| crystal | case | functional | remark | result |
|---|---|---|---|---|
| −3.0% biaxially strained Si(001)-2×1 with H termination | neutral Sn atom on Si's site, 2.22 nm² supercell | rev-vdW-DF2//r²SCAN+rVV10 | r2SCAN+rVV10 missed its lab check | segregation energy from the ninth atomic layer to the top atomic layer (negative if favourable) -0.28 eV; segregation energy from the ninth atomic layer to the second atomic layer (negative if favourable) -0.19 eV; segregation energy from the ninth atomic layer to the third atomic layer (between the dimer rows) (negative if favourable) -0.22 eV; segregation energy from the ninth atomic layer to the third atomic layer (under a dimer row) (negative if favourable) 0.00 eV; segregation energy from the ninth atomic layer to the fourth atomic layer (between the dimer rows) (negative if favourable) -0.20 eV; segregation energy from the ninth atomic layer to the fourth atomic layer (under a dimer row) (negative if favourable) 0.13 eV |
| hydrogen-covered silicon (001)-2×1 surface with its in-plane lattice parameter changed by +3.0% | neutral C atom on Si's site, 2.51 nm² surface cell | rev-vdW-DF2//r²SCAN+rVV10 | r2SCAN+rVV10 missed its lab check | E_seg, 9th → 1st (outermost) layer (negative if favorable) -0.99 eV; second-layer (first subsurface layer) segregation energy, referenced to the ninth layer, negative if favourable -0.39 eV; segregation energy from layer 9 to layer 3 (between dimer rows), negative if favorable 0.50 eV; E_seg, 9th → 3rd layer, under a dimer row (negative if favorable) -0.60 eV; E_seg(9→4), inter-row site, negative = favourable 0.29 eV; segregation energy from the ninth to the fourth atomic layer (under a dimer row), negative if favourable -0.42 eV |
| H-covered Ge(001)-2×1 | neutral Sb atom on Ge's site, 1.28 nm² surface cell | HSE06-D3(BJ)//r²SCAN+rVV10 | r2SCAN+rVV10 missed its lab check | E_seg, 9th → 1st (outermost) layer (negative if favorable) 0.16 eV; second-layer (first subsurface layer) segregation energy, referenced to the ninth layer, negative if favourable -0.14 eV; segregation energy from layer 9 to layer 3 (between dimer rows), negative if favorable -0.15 eV; E_seg, 9th → 3rd layer, under a dimer row (negative if favorable) -0.08 eV; E_seg(9→4), inter-row site, negative = favourable -0.16 eV; segregation energy from the ninth to the fourth atomic layer (under a dimer row), negative if favourable -0.02 eV |
| hydrogen-covered silicon (001)-2×1 surface with its in-plane lattice parameter changed by +3.0% | neutral Sb atom on Si's site, 2.51 nm² surface cell | r²SCAN+rVV10 | this method missed its lab check | E_seg, 9th → 1st (outermost) layer (negative if favorable) 0.29 eV; second-layer (first subsurface layer) segregation energy, referenced to the ninth layer, negative if favourable -0.11 eV; segregation energy from layer 9 to layer 3 (between dimer rows), negative if favorable -0.14 eV; E_seg, 9th → 3rd layer, under a dimer row (negative if favorable) 0.09 eV; E_seg(9→4), inter-row site, negative = favourable -0.12 eV; segregation energy from the ninth to the fourth atomic layer (under a dimer row), negative if favourable 0.09 eV |
| Br-covered Si(001)-2×1 | neutral As atom on Si's site, 2.36 nm² cell | HSE06-D3(BJ)//r²SCAN+rVV10 | r2SCAN+rVV10 missed its lab check; its electronic state is in doubt | E_seg, 9th → 1st (outermost) layer (negative if favorable) 0.52 eV; second-layer (first subsurface layer) segregation energy, referenced to the ninth layer, negative if favourable -0.07 eV; segregation energy from layer 9 to layer 3 (between dimer rows), negative if favorable 0.12 eV; E_seg, 9th → 3rd layer, under a dimer row (negative if favorable) -0.12 eV; E_seg(9→4), inter-row site, negative = favourable 0.06 eV; segregation energy from the ninth to the fourth atomic layer (under a dimer row), negative if favourable -0.05 eV |
| H-covered Si(001)-2×1 | neutral P atom on Si's site, 2.36 nm² surface cell | rev-vdW-DF2//r²SCAN+rVV10 | r2SCAN+rVV10 missed its lab check | E_seg, 9th → 1st (outermost) layer (negative if favorable) 0.22 eV; second-layer (first subsurface layer) segregation energy, referenced to the ninth layer, negative if favourable 0.00 eV; segregation energy from layer 9 to layer 3 (between dimer rows), negative if favorable 0.24 eV; E_seg, 9th → 3rd layer, under a dimer row (negative if favorable) -0.11 eV; E_seg(9→4), inter-row site, negative = favourable 0.15 eV; segregation energy from the ninth to the fourth atomic layer (under a dimer row), negative if favourable -0.08 eV |
| clean Si(001)-(2×1) surface, εxx = εyy = +1.5% | neutral Ge atom on Si's site, 2.44 nm² surface cell | RPBE//r²SCAN+rVV10 | r2SCAN+rVV10 missed its lab check | E_seg, 9th → 1st (outermost) layer (negative if favorable) -0.41 eV; second-layer (first subsurface layer) segregation energy, referenced to the ninth layer, negative if favourable -0.04 eV; segregation energy from layer 9 to layer 3 (between dimer rows), negative if favorable -0.06 eV; E_seg, 9th → 3rd layer, under a dimer row (negative if favorable) 0.04 eV; E_seg(9→4), inter-row site, negative = favourable -0.05 eV; segregation energy from the ninth to the fourth atomic layer (under a dimer row), negative if favourable 0.03 eV |
| H-covered 3C-SiC(001)-2×1 | neutral P atom on Si's site, 1.52 nm² cell | rev-vdW-DF2//r²SCAN+rVV10 | r2SCAN+rVV10 missed its lab check; a carrier lies partly on the slab's underside | E_seg, 9th → 1st (outermost) layer (negative if favorable) -0.24 eV; segregation energy from layer 9 to layer 3 (between dimer rows), negative if favorable 0.17 eV; E_seg, 9th → 3rd layer, under a dimer row (negative if favorable) 0.14 eV; segregation energy from the ninth atomic layer to the top atomic layer, with that site's H gone to the gas as ½ H2 (negative if favourable) -1.22 eV |